When cleavage of fluorine from surface-bound SiFN(CH3)2, with SiN(CH3)2 and F both staying adsorbed, on tetragonal MoSi2(112) terminated by silicon is calculated with r²SCAN+rVV10//rev-vdW-DF2 (remark: the same calculation in rev-vdW-DF2 missed its lab check; the surface itself rearranges), the activation barrier relative to the adsorbed reactant is 1.11 eV. We ran RPBE//rev-vdW-DF2 on the dissociation of adsorbed NH3 to adsorbed NH2 and H on Rh(111) with 1.9 preadsorbed acetylacetonate ligands per nm² (1.57 nm² cell, acac: acetylacetonate) and found that its activation barrier relative to the adsorbed reactant is 1.57 eV and its activation barrier for the back reaction starting from separately adsorbed products is 1.17 eV. We ran optB88-vdW//rev-vdW-DF2 on N(CH3)2 transfer from Al(N(CH3)2)3Br* to the Al-terminated Al3Ta(110) surface to give Al(N(CH3)2)2Br* and N(CH3)2* (remark: the same calculation in rev-vdW-DF2 missed its lab check; the barrier may be too low, as DFT didn't follow the whole path) and found that its activation barrier relative to the adsorbed reactant is 0.32 eV. We ran r²SCAN+rVV10//rev-vdW-DF2 on the dissociation of adsorbed N(CH3)3 into adsorbed CH3N(CH2)CH3 and H on Cu(111) (remark: the same calculation in rev-vdW-DF2 missed its lab check) and found that its activation barrier relative to the adsorbed reactant is 1.23 eV and its transition-state level on the energy profile, with the gas-phase reactant as zero is 0.17 eV. We ran optB88-vdW//rev-vdW-DF2 on Mo(NH)(CO)3* dissociation to Mo(CO)3* + NH* on β-Mo2N(001) (Mo/N termination) (remark: the same calculation in rev-vdW-DF2 missed its lab check) and found that its activation barrier relative to the adsorbed reactant is 0.63 eV. We ran optB88-vdW//rev-vdW-DF2 on dissociation of adsorbed BHOC(CH3)(CHC(CH3)(O)) into acac* and BH* on Ir(111) (acac: acetylacetonate) (remark: the same calculation in rev-vdW-DF2 missed its lab check) and found that its activation barrier relative to the adsorbed reactant is 0.78 eV. We ran rev-vdW-DF2 on AlH3F* dissociation to AlH2F* + H* on the RhAl(110) surface exposing both Al and Rh (remark: this method missed its lab check) and found that its activation barrier relative to the adsorbed reactant is 0.06 eV. When the dissociation of adsorbed NH2N into adsorbed NHN and H on Mo(321) is calculated with optB88-vdW//rev-vdW-DF2 (remark: the same calculation in rev-vdW-DF2 missed its lab check), the activation barrier relative to the adsorbed reactant is 1.08 eV. When the reaction Ru(dmbd)(CO)3* → Ru(dmbd)(CO)2* + CO* on Ru(10-11) (dmbd: 2,3-dimethylbutadiene) is calculated with rev-vdW-DF2 (remark: this method missed its lab check; it probably has a faster way to split), the activation barrier relative to the adsorbed reactant is 0.03 eV and the transition-state level on the energy profile, with the gas-phase reactant as zero is -4.41 eV. When H loss from cyclo[C(CCH2)CHCHCHCH]* to the surface, giving cyclo[C(CCH)CHCHCHCH]* + H*, on Al/Ir-terminated IrAl(110) is calculated with RPBE//rev-vdW-DF2, the activation barrier relative to the adsorbed reactant is 0.79 eV and the transition-state level on the energy profile, with the gas-phase reactant as zero is -0.50 eV. We ran optB88-vdW//rev-vdW-DF2 on the reaction Ni(dmap)2* → Ni(dmap)* + dmap* on Ni(111) (dmap: 1-dimethylamino-2-propoxide) (remark: the same calculation in rev-vdW-DF2 missed its lab check; DFT didn't follow the whole path) and found that its activation barrier relative to the adsorbed reactant is 0.82 eV and its transition-state level on the energy profile, with the gas-phase reactant as zero is -1.71 eV. We ran rev-vdW-DF2 on the reaction Co(CH2CHCH2)* → Co* + CH2CHCH2* on Co/Si-terminated CoSi(100) precovered with 15.4 Si per nm² (1.17 nm² of surface per periodic cell) (remark: this method missed its lab check on clean surfaces' barriers; the surface itself rearranges; the layer rearranges into a higher form than its reference, and a lower one may exist) and found that its activation barrier relative to the adsorbed reactant is 0.91 eV, its activation barrier for the back reaction starting from separately adsorbed products is 2.17 eV and its transition-state energy relative to that on the clean surface, both referenced to the gas phase is -1.11 eV. We ran rev-vdW-DF2 on the reaction Ti(N(CH3)2)2Cl* → Ti(N(CH3)2)2* + Cl* on Al-terminated γ-TiAl(110) (remark: this method missed its lab check) and found that its activation barrier relative to the adsorbed reactant is 0.52 eV. When SiH3* → SiH2* + H* on the Si-terminated C54-TiSi2(111) surface is calculated with rev-vdW-DF2 (remark: this method missed its lab check), the activation barrier relative to the adsorbed reactant is 0.20 eV. When the reaction TaNBr* → TaN* + Br* on N-terminated ε-TaN(10-11) is calculated with RPBE//rev-vdW-DF2, the activation barrier relative to the adsorbed reactant is 0.47 eV. When SiH2* → SiH* + H* on the Si-terminated CoSi2(111) surface is calculated with RPBE//rev-vdW-DF2, the activation barrier relative to the adsorbed reactant is 0.91 eV. When the reaction Al(CH3CH(CH2)CH3)2(EtCp)* → Al(CH3CH(CH2)CH3)(EtCp)* + CH3CH(CH2)CH3* on Al/Co-terminated CoAl(110) is calculated with optB88-vdW//rev-vdW-DF2 (remark: the same calculation in rev-vdW-DF2 missed its lab check; the program warned about an electronic state), the activation barrier relative to the adsorbed reactant is 0.29 eV and the transition-state level on the energy profile, with the gas-phase reactant as zero is -2.63 eV. When the reaction TaH2Cp2* → TaH2(Cp)* + (Cp)* on Si-terminated TaSi2(10-12) is calculated with r²SCAN+rVV10//rev-vdW-DF2 (remark: the same calculation in rev-vdW-DF2 missed its lab check; the barrier may be far too high, as the path may not begin at the reactant's lowest pose), the activation barrier relative to the adsorbed reactant is 1.41 eV. We ran optB88-vdW//rev-vdW-DF2 on Pt–CH2CHCH2 bond cleavage in adsorbed Pt(CH2CHCH2) to give adsorbed fragments on Si-terminated PtSi(011) (lattice constants b < a < c) (remark: the same calculation in rev-vdW-DF2 missed its lab check) and found that its activation barrier relative to the adsorbed reactant is 0.52 eV. We ran r²SCAN+rVV10//rev-vdW-DF2 on fluorine transfer from adsorbed Al(N(CH3)2)F to the Al-terminated RuAl(100) surface leaving adsorbed Al(N(CH3)2) (remark: the same calculation in rev-vdW-DF2 missed its lab check) and found that its activation barrier relative to the adsorbed reactant is 0.97 eV. We ran rev-vdW-DF2 on the reaction CH3CCH* → CH2CCH* + H* on Al-terminated θ-CuAl2(001) (remark: this method missed its lab check) and found that its activation barrier relative to the adsorbed reactant is 1.14 eV and its transition-state level on the energy profile, with the gas-phase reactant as zero is -1.07 eV. When the reaction C2* → 2 C* on Sc/Si-terminated ScSi(010) (axes c < a < b) is calculated with rev-vdW-DF2 (remark: this method missed its lab check), the activation barrier relative to the adsorbed reactant is 2.56 eV. We ran r²SCAN+rVV10//rev-vdW-DF2 on the reaction RhCp(CO)2* → Rh(cyclo[CCHCHCHCH])(CO)2* + H* on Si-terminated MnP-type RhSi(011) (axes b < a < c) (remark: the same calculation in rev-vdW-DF2 missed its lab check) and found that its activation barrier relative to the adsorbed reactant is 1.50 eV and its transition-state level on the energy profile, with the gas-phase reactant as zero is -0.72 eV. When the reaction Al(N(CH3)2)I2* → Al(N(CH3)2)I* + I* on Al/Sc-terminated Al3Sc(111) is calculated with optB88-vdW//rev-vdW-DF2 (remark: the same calculation in rev-vdW-DF2 missed its lab check), the activation barrier relative to the adsorbed reactant is 0.11 eV and the transition-state level on the energy profile, with the gas-phase reactant as zero is -2.33 eV. When SiCl3I* → SiCl2I* + Cl* on the Si-terminated NiSi2(111) surface is calculated with optB88-vdW//rev-vdW-DF2 (remark: the same calculation in rev-vdW-DF2 missed its lab check), the activation barrier relative to the adsorbed reactant is 0.91 eV and the transition-state level on the energy profile, with the gas-phase reactant as zero is 0.29 eV. When CH3CCH* → CH3CC* + H* on the Si-terminated Mo3Si(110) surface is calculated with optB88-vdW//rev-vdW-DF2 (remark: the same calculation in rev-vdW-DF2 missed its lab check), the activation barrier relative to the adsorbed reactant is 1.07 eV and the transition-state level on the energy profile, with the gas-phase reactant as zero is -1.06 eV. When the elementary step RuCl2(CO)3* → RuCl(CO)3* + Cl* on the Ru/Si-terminated (110) surface of RuSi in the CsCl structure type is calculated with optB88-vdW//rev-vdW-DF2 (remark: the same calculation in rev-vdW-DF2 missed its lab check), the activation barrier relative to the adsorbed reactant is 0.28 eV and the transition-state level on the energy profile, with the gas-phase reactant as zero is -2.82 eV. We ran r²SCAN+rVV10//rev-vdW-DF2 on the reaction AlH3(N(CH3)3)* → AlH2(N(CH3)3)* + H* on Al/Ni-terminated NiAl(110) precovered with 8.5 CO per nm² (0.94 nm² of surface per periodic cell) (remark: the same calculation in rev-vdW-DF2 missed its lab check on clean surfaces' barriers; the saddle has no imaginary mode on a rigid slab; the layer rearranges into a higher form than its reference, and a lower one may exist) and found that its activation barrier relative to the adsorbed reactant is 0.28 eV, its transition-state level on the energy profile, with the gas-phase reactant as zero is -0.79 eV and its transition-state energy relative to that on the clean surface, both referenced to the gas phase is 1.47 eV. We ran r²SCAN+rVV10//rev-vdW-DF2 on the reaction Al(CH3)Cl* → AlCl* + CH3* on W(110) (remark: the same calculation in rev-vdW-DF2 missed its lab check; a bond is so stretched that an adsorbate may be little more than its pieces; the barrier may be far too high, as the path may not begin at the reactant's lowest pose) and found that its activation barrier relative to the adsorbed reactant is 0.65 eV.